Task: estimate the r2SCAN meta-GGA result for the Mössbauer signal from 193Ir nuclei in hexagonal Y2Ir9B6 in P6/mmm, No. 191.
Answer: average Mössbauer isomer shift (IS) referenced to iridium metal -0.11 mm/s

Task: estimate the r2SCAN meta-GGA result for the Mössbauer signal from 193Ir nuclei in tetragonal ordered IrGa0.25Al0.75 in P4/mmm, No. 123.
Answer: average Mössbauer isomer shift (IS) referenced to iridium metal -0.73 mm/s

Task: estimate the r2SCAN meta-GGA result for the Mössbauer signal from 193Ir nuclei in orthorhombic WIr2Pt in Ama2, No. 40.
Answer: average Mössbauer isomer shift (IS) referenced to iridium metal 0.23 mm/s

Q: What does r2SCAN meta-GGA give for the Mössbauer signal from 193Ir nuclei in monoclinic ordered NbIrSn0.5Ge0.5 in Pm, No. 6?
A: The average Mössbauer isomer shift (IS) referenced to iridium metal is 1.13 mm/s.